Calculated properties

Sc in place of one Si atom 1.9 Å below the Si-terminated NbSi2(10-12) surface
functional: rev-vdW-DF2
signed vertical distance of Sc above the clean slab's top atoms: -1.88 Å
displacement Δr of Sc from its nominal lattice site: 0.05 Å
d_min(Sc–Si): 2.69 Å
d_min(Sc–Nb): 2.72 Å
q_Bader(Sc): 1.19 e
maximal displacement magnitude among host atoms: 0.49 Å